Computed values

With DFT-PBEsol, we obtain for Co (space group Fm-3m) (tensile loading in the [110] direction, uniaxial stress state) (remark: past the first instability in PBEsol) a total magnetization per 1-atom cell under 6.2% tensile strain of 1.63 μ_B, a total magnetization per 1-atom cell under 7.5% tensile strain of 1.64 μ_B, a total magnetization per 1-atom cell under 8.6% tensile strain of 1.64 μ_B, a total magnetization per 1-atom cell under 10% tensile strain of 1.65 μ_B and a total magnetization per 1-atom cell under 12.5% tensile strain of 1.67 μ_B.